DFT results

formula & space group & theory & volume [A^3/atom] \\
\hline
Cr2NiIn & C2/m & r2SCAN meta-GGA & 15.3 \\
Y3AlN4 & P-42_1c & r2SCAN meta-GGA & 14.3 \\
Pa2AsS & P4/mmm & r2SCAN meta-GGA & 22.7 \\
BaZnSbTe4 & Pm & r2SCAN meta-GGA & 34.2 \\
Mn4OsIrPd4 & Amm2 & r2SCAN meta-GGA & 14.3 \\
Sc2MoN4 & Fd-3m & r2SCAN meta-GGA & 12.1 \\
Cd3IrO6 & P2_1/c & r2SCAN meta-GGA & 12.4 \\
NaFe4Sb12 & Im-3 & r2SCAN meta-GGA & 23.1 \\